Calculated properties

crystal & symmetry & theory & result \\
\hline
U2Se3S & C2/m, no. 12 & r2SCAN+rVV10 & DOS effective mass md* of the conduction band 6.1 mₑ; effective density of states in the conduction band at 300 K 3.8e+20 cm^-3; energy distance to the next-lowest conduction band with the same spin orientation 0.02 eV; hole effective mass mh* 5.9 mₑ; effective hole mass for density of states calculations 4.8 mₑ; effective density of states in the valence band at 300 K 2.6e+20 cm^-3 \\
FeMgGe2O6 & C2/c, no. 15 & r2SCAN+U & DOS effective mass md* of the conduction band 0.38 mₑ; effective density of states in the conduction band at 300 K 5.8e+18 cm^-3; energy distance to the next-lowest conduction band with the same spin orientation 1.53 eV; hole effective mass mh* 12 mₑ; effective hole mass for density of states calculations 11 mₑ; effective density of states in the valence band at 300 K 9.3e+20 cm^-3 \\
Co2CeCsCl8 & R-3, no. 148 & r2SCAN+U+rVV10 & DOS effective mass md* of the conduction band 28 mₑ; effective density of states in the conduction band at 300 K 3.7e+21 cm^-3; energy distance to the next-lowest conduction band with the same spin orientation 0.00 eV; absolute energy difference between the majority- and minority-spin conduction band edges 0.44 eV; effective hole mass for density of states calculations 23 mₑ; effective density of states in the valence band at 300 K 2.8e+21 cm^-3 \\
C10H10Br2CdN2S2 & Fdd2 & r2SCAN+rVV10 & DOS effective mass md* of the conduction band 4.6 mₑ; effective density of states in the conduction band at 300 K 2.5e+20 cm^-3; energy separation to the next conduction band 0.00 eV; hole effective mass mh* 3.1 mₑ; effective hole mass for density of states calculations 5.3 mₑ; effective density of states in the valence band at 300 K 3e+20 cm^-3 \\
Al2K2H2O3 & C2/m, no. 12 & r²SCAN & DOS effective mass md* of the conduction band 1.4 mₑ; effective density of states in the conduction band at 300 K 4.1e+19 cm^-3; energy separation to the next conduction band 0.25 eV; hole effective mass mh* 1.7 mₑ; effective hole mass for density of states calculations 1.6 mₑ; effective density of states in the valence band at 300 K 5.2e+19 cm^-3 \\
Mg3Ga2S6 & R3 & r²SCAN & DOS effective mass md* of the conduction band 0.38 mₑ; effective density of states in the conduction band at 300 K 5.9e+18 cm^-3; energy separation to the next conduction band 1.18 eV; hole effective mass mh* 2.2 mₑ; effective hole mass for density of states calculations 5.5 mₑ; effective density of states in the valence band at 300 K 3.2e+20 cm^-3 \\
Ti4Gd2O11 & C2/c, no. 15 & r²SCAN & DOS effective mass md* of the conduction band 7.9 mₑ; effective density of states in the conduction band at 300 K 5.6e+20 cm^-3; energy distance to the next-lowest conduction band with the same spin orientation 0.00 eV; hole effective mass mh* 6.3 mₑ; effective hole mass for density of states calculations 10 mₑ; effective density of states in the valence band at 300 K 8.2e+20 cm^-3 \\
U2Ba3O7 & C2, no. 5 & r2SCAN+U & DOS effective mass md* of the conduction band 0.91 mₑ; effective density of states in the conduction band at 300 K 2.2e+19 cm^-3; energy distance to the next-lowest conduction band with the same spin orientation 0.01 eV; absolute energy difference between the majority- and minority-spin conduction band edges 0.02 eV; hole effective mass mh* 2.8 mₑ; effective hole mass for density of states calculations 2.4 mₑ \\
MoSrO3 & P-1, no. 2 & r2SCAN+U & DOS effective mass md* of the conduction band 4.2 mₑ; effective density of states in the conduction band at 300 K 2.2e+20 cm^-3; energy distance to the next-lowest conduction band with the same spin orientation 0.00 eV; hole effective mass mh* 2.3 mₑ; effective hole mass for density of states calculations 4.8 mₑ; effective density of states in the valence band at 300 K 2.6e+20 cm^-3 \\
Cd2HgF6 & P4_2/mnm, no. 136 & r²SCAN & DOS effective mass md* of the conduction band 0.45 mₑ; effective density of states in the conduction band at 300 K 7.5e+18 cm^-3; energy separation to the next conduction band 1.40 eV; hole effective mass mh* 3.6 mₑ; effective hole mass for density of states calculations 14 mₑ; effective density of states in the valence band at 300 K 1.4e+21 cm^-3 \\
RhLaO3 & Imma, no. 74 & r²SCAN & DOS effective mass md* of the conduction band 4.1 mₑ; effective density of states in the conduction band at 300 K 2.1e+20 cm^-3; energy separation to the next conduction band 0.13 eV; hole effective mass mh* 2.2 mₑ; effective hole mass for density of states calculations 4.1 mₑ; effective density of states in the valence band at 300 K 2.1e+20 cm^-3 \\
Bi4Te2O16I2Cl2 & Cc, no. 9 & r²SCAN & DOS effective mass md* of the conduction band 3.7 mₑ; effective density of states in the conduction band at 300 K 1.8e+20 cm^-3; energy separation to the next conduction band 0.00 eV; hole effective mass mh* 6.5 mₑ; effective hole mass for density of states calculations 7.9 mₑ; effective density of states in the valence band at 300 K 5.6e+20 cm^-3 \\